Calculated properties

| Formula | Space group | Case | Method | Remark | Result |
|---|---|---|---|---|---|
| a-C:H network whose H atomic fraction is 36% (represented by C96H54) | - | one He atom, transition state with closest guest–host pair He···H at 1.77 Å, in one cell's bottleneck centred 1.68 Å from the nearest atom of the glass without the guest | r2SCAN+rVV10 | the glass is a bond-switching model | highest harmonic frequency from the guest-only partial Hessian 520 cm⁻¹; ω_harm of the guest (2nd highest mode, fixed host) 390 cm⁻¹ |
| cubic gallium monophosphide | - | substitutional O on the P site (O_{P}), charge 0, spin 1/2, about C3v symmetry, nucleus: P with 4 Ga at 2.35 to 2.39 Å, 4.42 Å from the atom with the most spin, mean of 6 alike | hybrid DFT (HSE06) | - | atomic spin population (Voronoi partitioning) 0.008 electrons; net p-electron spin within the atom's projector augmented-wave sphere 0.003 electrons; d contribution to the site's PAW-sphere spin magnetisation 0.001 electrons |
| clean amorphous InGaZnO4 | - | Cl atom (bonded to Ta; Cl-Ta 2.26 Å; one of 2 alike) of intact adsorbed TaCl5, surface concentration Γ = 0.86 nm⁻² | r2SCAN ΔSCF on r2SCAN+rVV10 geometries | its lab check passed, but had no case like this; one small patch, and a learned potential made the glass; partly dissociated, with a bond stretched by over 18%; a bond of the surface opens | binding energy Eb of the chlorine 2p3/2 level with respect to the vacuum level of the surface without adsorbates (calibrated to one measured line) 205.31 eV |
| monoclinic HfO2 | P21/c | Nb on Hf's site next to a vacancy of O, on the O site with 4 Hf neighbours at a mean 2.20 Å, net spin 1 μB at charge -2 and 2 μB at charge -3, in a metastable form at charge -3 | DD-r2SCAN + one-dimensional multiphonon theory with HSE06 coupling | such values missed their lab check badly, and real capture can be far faster | direct multiphonon-emission cross section for conduction-band electron capture at room temperature, q = -2 1e-18 cm² |
| cubic strontium titanium trioxide | - | substitutional In on the Sr site (In_{Sr}) | DFT (r2SCAN) | - | In–O nearest-neighbour bond length for charge +1 2.24 angstrom; indium displacement from the lattice site in the +1 charge state 0.44 angstrom |
| corundum (aluminum(III) oxide) | - | Ru interstitial (Ru_{i}), spin-polarized, total moment 1 μB at charge state +3 and 0 μB at charge state +2, not the lowest-energy structure but a metastable one at charge state +3 | HISS | such values missed their lab check | vertical emission energy for radiative capture of an electron by the defect in charge state +3 5.94 eV; vertical optical ionization energy, electron to the conduction band, initial charge state +2 8.29 eV; vertical photoluminescence energy for hole capture at charge +2 1.16 eV; vertical absorption energy for exciting a valence band electron to the defect at charge +3 3.50 eV |
| adsorbed HCl on Ir(111) with preadsorbed I at 5.8 atoms/nm² | - | simulation cell of 1.03 nm² in the surface plane | rev-vdW-DF2 | - | net charge of the adsorbed species by Bader analysis -0.12 e; adsorption-induced work function change 0.23 eV; largest harmonic frequency of the adsorbed species 1964 cm⁻¹ |
| rutile GeO2 | P42/mnm | N on O's site next to interstitial H, charge +1, spin 1/2, about Cs symmetry, nucleus: N with 3 Ge at 1.90 to 1.95 Å, part of the defect and with the most spin | r2SCAN on HSE06 geometries | - | ¹⁴N quadrupole coupling constant e²qQ/h 3.44 MHz; atomic spin population (Voronoi partitioning) 0.871 electrons |